Crystal & Space group & System & Theory & Result \\
\hline
SnSiGe$_2$O$_8$ & P$\bar{1}$ & - & PBEsol & cell volume per atom 10 Å³/atom \\
YLuTa2O8 & C2 & Nb substituting for Ta (site 1 of 2), 1 in 4 & r2SCAN & ΔE$_{sub}$ 0.4 eV \\